Cu2AlBS4 [I-4], (100) surface, 10.1 Å film
functional: MS1
VBM depth below vacuum: 5.65 eV

BiLuSr2O6 (010) surface [P2_1/c, #14], 11.9 Å film
functional: PBEsol
VBM depth below vacuum: 5.62 eV

ScLaO3 (11-20) surface [P-6m2, #187], 14.8 Å film
functional: HSE06
VBM depth below vacuum: 5.71 eV

BaTeS3 (001) surface [Pnma, #62], 16.5 Å film
functional: r²SCAN
VBM depth below vacuum: 5.07 eV

Os2SrO6 (10-11) surface [P-31m, #162], 10.2 Å film
functional: HSE06
VBM depth below vacuum: 4.70 eV

PdRb2F3Cl (110) surface [Amm2, #38], 3.5 Å film
functional: PBEsol
VBM depth below vacuum: 5.04 eV

HfS2Br2, substitutional Te on the S site (site 2 of 2) in a sheet, 1 in 12
functional: r²SCAN
VBM depth below vacuum: 6.13 eV

Hg4CdSe2Te3 (100) surface [I-4m2, #119], 6.8 Å film
functional: AM05
VBM depth below vacuum: 4.91 eV

AlCd2AgSe4 (100) surface [I-42m, #121], 15.0 Å film
functional: r²SCAN
VBM depth below vacuum: 6.17 eV

HfLi2Cl6, substitutional Se on the Cl site in a sheet, 1 in 24
functional: HSE12s
VBM depth below vacuum: 7.42 eV

K2RbP (110) surface [Fm-3m, #225], 16.8 Å film
functional: LDA
VBM depth below vacuum: 2.68 eV

SnPdScLi (110) surface [F-43m, #216], 9.1 Å film
functional: HISS+SOC
VBM depth below vacuum: 2.71 eV

Bi2SSe2 (010) surface [Pnma, #62], 4.1 Å film
functional: PBEsol
VBM depth below vacuum: 5.71 eV

MgCd3SSe3 [Cm], (010) surface, 6.4 Å film
functional: PBEsol+D3(BJ)
VBM depth below vacuum: 5.99 eV

IrAsTe, (010) film, about 12 Å thick
functional: optB88-vdW
VBM depth below vacuum: 5.19 eV

Pt4S3Se5, sheet
functional: PBEsol
remark: doubtful
VBM depth below vacuum: 5.77 eV

MgCN2 (110) surface [I-42d, #122], 9.5 Å film
functional: vdW-DF2
remark: doubtful: the cells may differ in a second way, such as a distortion that only some of them made, so their differences needn't come from the stated change
VBM depth below vacuum: 6.43 eV

TiNa2TeO6 (11-20) surface [R-3, #148], 5.4 Å film
functional: PBEsol
VBM depth below vacuum: 6.04 eV

NbS2F2 [P-1, #2], sheet, 1 layer
functional: r2SCAN+D3(BJ)
VBM depth below vacuum: 5.72 eV

SrTa2O6 [C2/m], (010) surface, 5.8 Å film
functional: HSE06
VBM depth below vacuum: 7.45 eV

CdGePAs (010) surface [Cc, #9], 12.4 Å film
functional: HSE06
VBM depth below vacuum: 5.60 eV

Li2CdSiS4 [I-4], (100) surface, 8.4 Å film
functional: HISS
VBM depth below vacuum: 6.56 eV

Ga2In3P2Sb3 (11-20) surface [R3m, #160], 4.3 Å film
functional: r²SCAN
VBM depth below vacuum: 5.28 eV

AlSCl [P3m1], sheet, 2 layers
functional: HSE06+D3
remark: doubtful
VBM depth below vacuum: 8.79 eV

HfSSe [C2/m], sheet, 1 layer
functional: HSE06+D3(BJ)
VBM depth below vacuum: 6.38 eV

Ga3InBP5 (11-20) surface [R3m, #160], 5.7 Å film
functional: r²SCAN
remark: doubtful: the cells may differ in a second way, such as a distortion that only some of them made, so their differences needn't come from the stated change
VBM depth below vacuum: 5.13 eV

InAlTe3 [Cc], (010) surface, 12.9 Å film
functional: TASK
VBM depth below vacuum: 5.27 eV

TaO2I [Cmcm, #63], sheet, 1 layer
functional: rev-vdW-DF2
VBM depth below vacuum: 5.70 eV

SnPt2O6, neutral Pt vacancy in a sheet, 27-atom cell
functional: LDA
remark: doubtful
VBM depth below vacuum: 7.80 eV

Ga2InTeSe2 [Cm, #8], sheet, 1 layer
functional: PBEsol+D3(BJ)
remark: doubtful
VBM depth below vacuum: 5.24 eV

NiRbBr3 (10-10) surface [P6_3/mmc, #194], 12.5 Å film
functional: r2SCAN+rVV10
remark: not the ground state
VBM depth below vacuum: 5.38 eV

SrTe3 (100) surface [P-42_1m, #113], 11.6 Å film
functional: PBEsol
VBM depth below vacuum: 5.15 eV